First-principles data

Pd3Pt2Fe3 (space group R-3m) by PBEsol+DMFT (remark: not the ground state) -> largest lasting moment of a d shell in the paramagnet 2.854 μB, largest instantaneous moment of a d shell 2.991 μB